Relaxed structures from a DFT study of AlEt3 adsorbed on hydroxylated monoclinic HfO2(001), with 7.6 bridging OH per nm²

They can include metastable forms and reference structures, such as a clean host or a free molecule. Learned potentials proposed many of the starting structures, and made any amorphous part.

A slab (AlC6H31Hf32O72), relaxed in r2SCAN+rVV10 with the first 36 atoms held:
142
Lattice="10.179 0 0 0 10.3684 0 0 0 32" pbc="T T F"
H 3.292 1.962 5
H 8.381 1.962 5.001
H 3.289 7.146 5
H 8.379 7.145 5
O 3.831 1.323 5.473
O 8.92 1.323 5.473
O 3.829 6.508 5.472
O 8.919 6.507 5.472
H 0.565 0.193 5.641
H 5.654 0.192 5.641
H 0.564 5.377 5.64
H 5.653 5.374 5.643
O 4.339 3.885 5.775
O 9.429 3.885 5.775
O 4.34 9.069 5.774
O 9.429 9.069 5.774
O 1.188 0.791 6.1
O 6.277 0.791 6.099
O 1.187 5.975 6.099
O 6.276 5.973 6.1
Hf 2.993 4.966 6.691
Hf 8.083 4.966 6.691
Hf 2.994 10.15 6.691
Hf 8.083 10.15 6.691
Hf 5.069 2.405 6.925
Hf 10.159 2.406 6.925
Hf 5.069 7.59 6.924
Hf 10.158 7.59 6.924
O 1.733 3.438 7.218
O 6.823 3.437 7.218
O 1.733 8.621 7.218
O 6.823 8.621 7.218
O 3.591 1.225 8.029
O 8.681 1.225 8.029
O 3.591 6.409 8.028
O 8.681 6.409 8.028
O 4.036 3.888 8.31
O 9.124 3.889 8.313
O 4.035 9.072 8.309
O 9.123 9.07 8.309
O 0.814 1.647 8.836
O 5.902 1.648 8.839
O 0.811 6.831 8.839
O 5.903 6.832 8.839
Hf 2.463 2.773 9.202
Hf 7.553 2.774 9.203
Hf 2.464 7.955 9.199
Hf 7.554 7.955 9.204
Hf 4.698 0.216 9.653
Hf 9.79 0.215 9.651
Hf 4.702 5.399 9.655
Hf 9.788 5.402 9.659
O 1.302 4.269 9.937
O 6.397 4.27 9.943
O 1.302 9.445 9.938
O 6.389 9.444 9.942
O 3.13 1.328 10.595
O 8.218 1.325 10.593
O 3.132 6.512 10.596
O 8.211 6.512 10.618
O 3.627 3.839 10.871
O 8.713 3.839 10.876
O 3.623 9.02 10.869
O 8.713 9.021 10.872
O 0.359 0.894 11.527
O 5.443 0.886 11.537
O 0.353 6.08 11.542
O 5.447 6.074 11.545
Hf 2.057 4.947 11.817
Hf 7.149 4.949 11.826
Hf 2.056 10.131 11.813
Hf 7.149 10.138 11.81
Hf 4.292 2.4 12.269
Hf 9.389 2.397 12.264
Hf 4.275 7.578 12.266
Hf 9.373 7.584 12.285
O 0.884 3.48 12.592
O 5.993 3.467 12.588
O 0.852 8.693 12.616
O 5.959 8.671 12.616
O 2.711 1.28 13.164
O 7.811 1.289 13.163
O 2.705 6.468 13.165
O 7.778 6.465 13.235
O 3.18 3.952 13.429
O 8.304 3.962 13.446
O 3.167 9.131 13.423
O 8.252 9.147 13.425
O 4.992 1.77 14.256
O 10.087 1.759 14.258
O 4.984 6.949 14.271
O 10.062 6.962 14.256
Hf 6.78 2.733 14.522
Hf 1.683 2.752 14.534
Hf 1.669 7.958 14.549
Hf 6.734 7.964 14.514
Hf 3.741 0.214 14.78
Hf 8.844 0.21 14.787
Hf 3.723 5.403 14.793
Hf 8.863 5.382 14.804
O 0.522 4.439 15.231
O 5.557 4.387 15.231
O 0.502 9.612 15.331
O 5.59 9.627 15.258
H 6.186 5.062 15.567
H 6.23 10.296 15.617
O 7.418 1.213 15.691
O 2.392 1.289 15.714
H 1.127 5.082 15.672
O 2.329 6.458 15.694
O 7.369 6.379 15.816
H 1.128 10.233 15.763
O 8.054 3.791 15.918
O 8.056 8.928 15.882
O 2.918 3.845 15.985
O 2.948 9.015 15.966
H 3.444 3.23 16.502
H 3.467 8.42 16.522
H 9.939 7.011 16.716
H 7.78 3.883 16.844
H 8.18 8.637 16.795
H 4.447 6.776 17.216
H 5.271 8.327 17.326
H 5.74 3.072 17.503
H 9.808 5.55 17.723
Al 6.989 6.413 17.659
C 9.859 6.648 17.749
C 5.22 7.328 17.78
H 0.643 6.89 18.211
H 4.714 4.262 18.292
C 5.644 3.694 18.4
C 8.632 7.257 18.438
H 8.745 8.35 18.486
C 6.848 4.629 18.583
H 7.77 4.033 18.674
H 5.512 3.008 19.242
C 4.747 7.458 19.238
H 3.793 7.985 19.336
H 8.633 6.96 19.494
H 6.772 5.064 19.594
H 4.621 6.477 19.703
H 5.479 8.004 19.84

A slab (AlC6H31Hf32O72), relaxed in r2SCAN+rVV10 with the first 36 atoms held:
142
Lattice="10.179 0 0 0 10.3684 0 0 0 32" pbc="T T F"
H 3.292 1.962 5
H 8.381 1.962 5.001
H 3.289 7.146 5
H 8.379 7.145 5
O 3.831 1.323 5.473
O 8.92 1.323 5.473
O 3.829 6.508 5.472
O 8.919 6.507 5.472
H 0.565 0.193 5.641
H 5.654 0.192 5.641
H 0.564 5.377 5.64
H 5.653 5.374 5.643
O 4.339 3.885 5.775
O 9.429 3.885 5.775
O 4.34 9.069 5.774
O 9.429 9.069 5.774
O 1.188 0.791 6.1
O 6.277 0.791 6.099
O 1.187 5.975 6.099
O 6.276 5.973 6.1
Hf 2.993 4.966 6.691
Hf 8.083 4.966 6.691
Hf 2.994 10.15 6.691
Hf 8.083 10.15 6.691
Hf 5.069 2.405 6.925
Hf 10.159 2.406 6.925
Hf 5.069 7.59 6.924
Hf 10.158 7.59 6.924
O 1.733 3.438 7.218
O 6.823 3.437 7.218
O 1.733 8.621 7.218
O 6.823 8.621 7.218
O 3.591 1.225 8.029
O 8.681 1.225 8.029
O 3.591 6.409 8.028
O 8.681 6.409 8.028
O 4.037 3.888 8.311
O 9.123 3.889 8.315
O 4.035 9.07 8.308
O 9.124 9.071 8.307
O 5.904 1.643 8.831
O 0.812 1.651 8.84
O 0.808 6.836 8.843
O 5.906 6.826 8.835
Hf 2.464 2.775 9.203
Hf 7.55 2.774 9.202
Hf 2.463 7.955 9.2
Hf 7.556 7.953 9.201
Hf 9.79 0.214 9.65
Hf 4.696 0.217 9.651
Hf 4.704 5.4 9.657
Hf 9.791 5.4 9.662
O 1.309 4.276 9.931
O 1.304 9.45 9.936
O 6.384 9.438 9.94
O 6.391 4.263 9.953
O 3.127 1.326 10.596
O 8.22 1.327 10.589
O 3.132 6.511 10.598
O 8.212 6.51 10.62
O 3.629 3.837 10.873
O 8.711 3.843 10.881
O 3.621 9.021 10.872
O 8.711 9.014 10.862
O 0.348 0.882 11.538
O 5.456 0.906 11.515
O 0.352 6.068 11.549
O 5.452 6.088 11.542
Hf 2.066 4.95 11.819
Hf 7.146 4.951 11.836
Hf 2.05 10.126 11.816
Hf 7.15 10.139 11.797
Hf 4.291 2.393 12.267
Hf 9.393 2.41 12.263
Hf 4.272 7.579 12.272
Hf 9.366 7.573 12.281
O 0.906 3.465 12.57
O 5.974 3.484 12.609
O 0.856 8.665 12.602
O 5.935 8.71 12.631
O 2.716 1.276 13.164
O 7.81 1.288 13.153
O 2.707 6.464 13.171
O 7.769 6.469 13.237
O 3.196 3.955 13.442
O 3.157 9.128 13.429
O 8.259 9.14 13.401
O 8.289 3.976 13.457
O 5.02 1.712 14.238
O 10.089 1.788 14.252
O 4.98 6.955 14.268
O 10.045 6.957 14.282
Hf 6.78 2.731 14.516
Hf 1.694 2.752 14.516
Hf 1.654 7.942 14.543
Hf 6.738 7.982 14.507
Hf 8.86 0.219 14.749
Hf 3.744 0.196 14.788
Hf 3.733 5.408 14.819
Hf 8.825 5.408 14.851
O 0.493 4.415 15.197
O 5.545 4.318 15.27
O 0.528 9.646 15.263
O 5.569 9.592 15.36
H 1.101 5.054 15.637
O 2.403 1.284 15.71
O 7.501 1.268 15.709
O 2.308 6.441 15.689
H 6.212 10.249 15.709
H 1.145 10.266 15.708
O 7.361 6.48 15.807
O 8.081 8.98 15.843
H 6.08 4.789 15.93
O 2.88 3.837 15.991
O 7.985 3.834 15.99
O 2.929 8.994 15.973
H 3.404 3.199 16.482
H 3.41 8.386 16.539
H 8.432 3.239 16.596
H 7.947 8.888 16.8
H 4.709 6.376 16.876
H 9.953 5.402 17.19
H 0.11 7.975 17.332
Al 7.517 6.489 17.67
H 6.068 4.278 17.871
C 4.688 5.954 17.903
C 9.455 6.039 17.939
H 3.81 5.305 17.969
H 6.189 8.749 18.142
C 0.158 7.277 18.175
C 6.026 5.299 18.267
H 1.211 7.029 18.326
H 7.881 9.055 18.449
H 4.484 6.83 18.526
C 7.106 8.275 18.523
H 9.498 5.388 18.825
H 9.998 7.834 19.052
H 6.064 5.172 19.355
C 6.932 8.012 20.033
H 6.078 7.36 20.23
H 7.81 7.516 20.458
H 6.776 8.93 20.605

A slab (AlC6H31Hf32O72), relaxed in r2SCAN+rVV10 with the first 36 atoms held:
142
Lattice="10.179 0 0 0 10.3684 0 0 0 32" pbc="T T F"
H 3.292 1.962 5
H 8.381 1.962 5.001
H 3.289 7.146 5
H 8.379 7.145 5
O 3.831 1.323 5.473
O 8.92 1.323 5.473
O 3.829 6.508 5.472
O 8.919 6.507 5.472
H 0.565 0.193 5.641
H 5.654 0.192 5.641
H 0.564 5.377 5.64
H 5.653 5.374 5.643
O 4.339 3.885 5.775
O 9.429 3.885 5.775
O 4.34 9.069 5.774
O 9.429 9.069 5.774
O 1.188 0.791 6.1
O 6.277 0.791 6.099
O 1.187 5.975 6.099
O 6.276 5.973 6.1
Hf 2.993 4.966 6.691
Hf 8.083 4.966 6.691
Hf 2.994 10.15 6.691
Hf 8.083 10.15 6.691
Hf 5.069 2.405 6.925
Hf 10.159 2.406 6.925
Hf 5.069 7.59 6.924
Hf 10.158 7.59 6.924
O 1.733 3.438 7.218
O 6.823 3.437 7.218
O 1.733 8.621 7.218
O 6.823 8.621 7.218
O 3.591 1.225 8.029
O 8.681 1.225 8.029
O 3.591 6.409 8.028
O 8.681 6.409 8.028
O 4.038 3.888 8.309
O 9.122 3.889 8.315
O 4.035 9.071 8.307
O 9.123 9.07 8.308
O 0.813 1.649 8.837
O 5.901 1.649 8.837
O 0.808 6.834 8.841
O 5.904 6.831 8.84
Hf 2.465 2.774 9.2
Hf 7.549 2.776 9.205
Hf 2.464 7.954 9.197
Hf 7.555 7.955 9.204
Hf 9.789 0.216 9.65
Hf 4.697 0.216 9.65
Hf 4.708 5.397 9.658
Hf 9.787 5.402 9.66
O 1.305 4.275 9.926
O 1.302 9.447 9.933
O 6.391 9.446 9.936
O 6.4 4.27 9.952
O 3.13 1.327 10.593
O 8.216 1.327 10.594
O 3.134 6.511 10.597
O 8.21 6.512 10.624
O 3.63 3.837 10.864
O 8.712 3.843 10.885
O 3.62 9.02 10.867
O 8.713 9.017 10.868
O 0.35 0.887 11.529
O 5.449 0.89 11.528
O 0.352 6.074 11.543
O 5.449 6.073 11.551
Hf 2.055 4.941 11.81
Hf 7.159 4.955 11.845
Hf 2.05 10.128 11.809
Hf 7.151 10.139 11.802
Hf 4.297 2.399 12.261
Hf 9.383 2.401 12.267
Hf 4.266 7.573 12.262
Hf 9.374 7.579 12.287
O 0.895 3.457 12.563
O 5.997 3.469 12.594
O 0.856 8.683 12.611
O 5.948 8.68 12.605
O 2.718 1.271 13.155
O 7.803 1.289 13.165
O 2.689 6.459 13.165
O 7.784 6.474 13.251
O 3.184 3.941 13.415
O 3.163 9.125 13.427
O 8.256 9.148 13.415
O 8.307 3.984 13.477
O 4.999 1.757 14.248
O 10.088 1.751 14.245
O 4.968 6.952 14.256
O 10.064 6.968 14.268
Hf 1.688 2.735 14.502
Hf 6.781 2.737 14.52
Hf 6.722 7.97 14.49
Hf 1.672 7.958 14.55
Hf 3.745 0.213 14.776
Hf 8.842 0.207 14.778
Hf 3.717 5.397 14.777
Hf 8.859 5.421 14.881
O 0.53 4.411 15.158
O 5.537 4.371 15.245
O 0.509 9.618 15.312
O 5.584 9.619 15.279
H 6.152 5.046 15.613
H 6.228 10.298 15.612
O 7.424 1.212 15.701
O 2.398 1.289 15.707
H 1.108 4.954 15.728
O 2.392 6.494 15.717
H 1.13 10.243 15.744
O 7.253 6.404 15.798
O 8.045 3.776 15.927
O 8.066 8.915 15.86
O 2.89 3.845 15.973
O 2.941 9.034 15.981
H 3.399 3.216 16.49
H 3.432 8.403 16.514
H 0.058 6.404 16.607
H 7.929 8.796 16.812
H 7.949 3.611 16.87
C 9.654 6.109 17.494
H 5.384 8.74 17.517
Al 7.624 6.291 17.61
H 5.911 4.318 17.732
H 0.04 4.001 17.752
H 9.809 7.036 18.072
C 0.217 4.974 18.215
H 1.3 5.131 18.224
C 6.58 4.801 18.457
C 5.601 8.285 18.488
H 7.683 8.871 18.542
H 4.976 7.389 18.574
C 7.095 7.943 18.61
H 8.006 3.107 18.65
H 5.896 5.304 19.154
C 7.312 3.706 19.254
H 10.067 4.894 19.253
H 5.252 8.988 19.251
H 7.294 7.616 19.643
H 6.621 2.993 19.714
H 7.917 4.133 20.057

A slab (AlC6H31Hf32O72), relaxed in r2SCAN+rVV10 with the first 36 atoms held:
142
Lattice="10.179 0 0 0 10.3684 0 0 0 32" pbc="T T F"
H 3.292 1.962 5
H 8.381 1.962 5.001
H 3.289 7.146 5
H 8.379 7.145 5
O 3.831 1.323 5.473
O 8.92 1.323 5.473
O 3.829 6.508 5.472
O 8.919 6.507 5.472
H 0.565 0.193 5.641
H 5.654 0.192 5.641
H 0.564 5.377 5.64
H 5.653 5.374 5.643
O 4.339 3.885 5.775
O 9.429 3.885 5.775
O 4.34 9.069 5.774
O 9.429 9.069 5.774
O 1.188 0.791 6.1
O 6.277 0.791 6.099
O 1.187 5.975 6.099
O 6.276 5.973 6.1
Hf 2.993 4.966 6.691
Hf 8.083 4.966 6.691
Hf 2.994 10.15 6.691
Hf 8.083 10.15 6.691
Hf 5.069 2.405 6.925
Hf 10.159 2.406 6.925
Hf 5.069 7.59 6.924
Hf 10.158 7.59 6.924
O 1.733 3.438 7.218
O 6.823 3.437 7.218
O 1.733 8.621 7.218
O 6.823 8.621 7.218
O 3.591 1.225 8.029
O 8.681 1.225 8.029
O 3.591 6.409 8.028
O 8.681 6.409 8.028
O 4.035 3.886 8.309
O 9.124 3.886 8.307
O 4.038 9.072 8.31
O 9.122 9.073 8.315
O 5.905 1.644 8.838
O 0.808 1.652 8.844
O 0.812 6.835 8.839
O 5.902 6.83 8.834
Hf 2.464 2.77 9.2
Hf 7.556 2.769 9.202
Hf 2.464 7.959 9.201
Hf 7.549 7.96 9.204
Hf 4.696 5.401 9.65
Hf 9.79 5.399 9.649
Hf 4.707 0.214 9.658
Hf 9.789 0.217 9.662
O 1.303 4.264 9.935
O 6.387 4.257 9.938
O 1.308 9.462 9.928
O 6.396 9.452 9.952
O 3.133 1.327 10.6
O 8.211 1.326 10.622
O 3.127 6.51 10.594
O 8.218 6.511 10.59
O 3.619 3.836 10.871
O 8.712 3.829 10.862
O 3.63 9.021 10.869
O 8.713 9.027 10.882
O 5.451 0.897 11.548
O 0.347 6.066 11.534
O 5.452 6.082 11.519
O 0.351 0.884 11.55
Hf 2.049 4.943 11.813
Hf 7.151 4.956 11.795
Hf 2.061 10.129 11.816
Hf 7.154 10.137 11.842
Hf 4.265 2.39 12.268
Hf 9.368 2.391 12.284
Hf 4.293 7.578 12.263
Hf 9.39 7.591 12.264
O 0.854 3.49 12.608
O 5.935 3.517 12.619
O 0.908 8.637 12.56
O 5.988 8.655 12.596
O 2.696 1.276 13.171
O 7.777 1.289 13.243
O 2.717 6.456 13.16
O 7.808 6.475 13.157
O 3.158 3.941 13.43
O 8.257 3.964 13.399
O 3.193 9.132 13.431
O 8.299 9.17 13.466
O 5.009 6.911 14.241
O 10.09 6.954 14.248
O 4.97 1.767 14.264
O 10.049 1.784 14.284
Hf 1.657 2.768 14.548
Hf 6.728 2.794 14.489
Hf 1.694 7.923 14.507
Hf 6.78 7.91 14.511
Hf 3.722 0.218 14.805
Hf 3.747 5.382 14.785
Hf 8.85 5.399 14.761
Hf 8.85 0.23 14.874
O 0.522 9.602 15.154
O 0.516 4.447 15.299
O 5.571 4.408 15.347
O 5.537 9.521 15.254
O 2.336 1.282 15.705
H 1.137 5.074 15.729
H 6.219 5.086 15.663
O 7.444 6.404 15.7
O 2.402 6.465 15.709
H 6.133 10.131 15.728
H 1.118 10.204 15.651
O 7.305 1.267 15.795
O 8.08 3.756 15.831
O 8.019 8.966 15.924
O 2.933 3.825 15.983
O 2.881 9.021 15.987
H 3.439 3.192 16.498
H 3.406 8.389 16.483
H 7.92 3.665 16.781
H 8.129 8.648 16.821
H 0.148 0.963 16.912
H 4.793 1.115 17.005
Al 7.628 1.221 17.612
H 10.035 8.904 17.565
C 9.587 0.682 17.677
H 6.172 9.382 17.897
C 4.848 0.72 18.037
H 6.603 3.633 18.126
H 3.966 0.088 18.178
H 9.213 4.147 18.202
C 6.193 0.026 18.316
C 9.981 9.705 18.306
H 9.816 1.472 18.412
C 7.365 2.978 18.579
H 4.715 1.604 18.667
H 0.786 9.739 18.783
C 8.572 3.822 19.03
H 9.262 9.397 19.072
H 6.29 10.259 19.399
H 6.856 2.626 19.488
H 8.277 4.723 19.576
H 9.221 3.246 19.694

The free adsorbate (AlC6H15), relaxed in r2SCAN+rVV10:
22
AlC6H15
Al 0.132 0.256 -0.298
C -2.215 1.379 0.974
C -1.581 1.209 -0.421
H -3.186 1.881 0.931
H -2.379 0.416 1.467
H -1.582 1.974 1.638
H -1.46 2.192 -0.887
H -2.278 0.657 -1.062
C 3.107 0.379 -0.237
C 1.836 1.228 -0.361
H 3.189 -0.341 -1.055
H 4.019 0.983 -0.249
H 3.116 -0.199 0.69
H 1.815 1.986 0.435
H 1.867 1.822 -1.284
C -1.214 -2.398 -0.146
C 0.132 -1.682 0.024
H -1.98 -1.977 0.509
H -1.591 -2.305 -1.167
H -1.152 -3.467 0.076
H 0.891 -2.147 -0.618
H 0.515 -1.848 1.041
